Simulation summary

compound & symmetry & case & method & remark & result & measured \\
\hline
NaBaAlH6 & P21/c & - & r²SCAN+U ΔSCF, scaled to measurement & in a strongly distorted host & estimated lowest 4f→5d absorption energy of Ce³⁺ 3.25 eV & - \\
SrNiSn₃ & I4mm, tetragonal & (101) facet, spin-paired calculation & r²SCAN & - & surface energy σ 0.7 J m⁻² & - \\
RbNa₃Li₁₂Si₄O₁₆ & I4/m, tetragonal & - & r²SCAN, quasi-harmonic to first order & - & r²SCAN orientation-averaged coefficient of linear thermal expansion at 300 K 17.3 ×10⁻⁶ K⁻¹; mode-averaged Grüneisen parameter at 300 K calculated with the r²SCAN functional 1.35; thermal pressure coefficient αK_T at 300 K calculated with r²SCAN 3.77 MPa/K & - \\
half-Heusler TiNiSn & F4̄3m, cubic & (110) facet, spin-paired calculation & r²SCAN+rVV10 & - & surface energy σ 2.3 J m⁻² & - \\
Na2AsS3 & C2/m & - & HSE06 & - & theoretical band-gap energy 3.1 eV & - \\
MgCd3Se4 & P-43m & (210) surface & r²SCAN & - & surface energy σ 0.5 J m⁻² & - \\
LuTiTaO6 & P21/c & (131) surface & r²SCAN & - & surface energy σ 1.2 J m⁻² & - \\
spinel CoRh₂O₄ & - & - & PBE0 & - & theoretical band-gap energy 3.5 eV & - \\
NiSeO₄ & Cmcm, orthorhombic & - & r²SCAN & - & crystal density 4.82 g/cm^3; energy above the convex hull of competing phases -47 meV atom⁻¹; cohesion energy 3.97 eV/atom & density 4.808 g/cm³ (NiSO4 type, 298 K, X-ray density, X-ray powder diffraction) \\
Li₂SiO₃ & Cmc2₁, orthorhombic & - & r²SCAN & - & ion-clamped dielectric constant (r²SCAN) 2.56 & - \\
Sc₅SiSe₄ & I4/m, tetragonal & - & r²SCAN+rVV10 & - & shear modulus μ 54 GPa; Young's modulus E 133 GPa & - \\
spinel MnFe₂O₄ & Fd3̄m, cubic & (100) facet, on: anion, u: Fe 4 & r²SCAN+U with 4 eV on Fe & - & adsorption energy of atomic hydrogen on a surface anion -1.44 eV & - \\
coesite (SiO₂) & - & point defect Nᵢ & r²SCAN, against HSE06's band edges & - & donor CTL below the CB minimum 6.06 eV; acceptor level above the VBM 4.80 eV; distance of the deepest charge transition level from the closer band edge 2.90 eV & - \\
Ca₃MgO₄ & Pm3̄m, cubic & - & HSE06 & - & net spin moment 0.0 μB/atom & - \\
MnIr2 & Cmcm & (110) surface & r²SCAN & - & WF 4.3 eV & - \\
K2Cd3SiP4 & P-3m1 & (0001) surface & r²SCAN & - & surface energy σ 0.5 J m⁻² & - \\